With r²SCAN+rVV10, we obtain for ScInN2(110) surface (P4/mmm, no. 123) (6.8 Å film) a valence band maximum below the vacuum level of 3.87 eV. With HSE06@PBE, we obtain for a sheet of WSeTe (under +1.2% of biaxial strain in its plane) (remark: doubtful) a valence band maximum below the vacuum level of 5.45 eV. With HSE06@PBE, we obtain for the (010) surface of InAlN2 (Pmc21) (11.5 Å film) a valence band maximum below the vacuum level of 6.04 eV. Calculations on a sheet of Al4Te2SeS with optB86b-vdW (remark: doubtful) yield a valence band maximum below the vacuum level of 5.31 eV. With LDA, we obtain for wurtzite beryllium selenide(11-20) surface (14.6 Å film) a valence band maximum below the vacuum level of 6.14 eV. With LDA, we obtain for Bi3SbS2Te4(010) surface (Cm, no. 8) (8.4 Å film) a valence band maximum below the vacuum level of 4.83 eV. With PBE, we obtain for the (001) face of hafnium diselenide (HfSe2) (P21/c, no. 14) (16.2 Å film) a valence band maximum below the vacuum level of 5.33 eV. Calculations on the (110) surface of chalcopyrite InGaP2 (I-42d) (6.0 Å film) with PBE yield a valence band maximum below the vacuum level of 5.29 eV.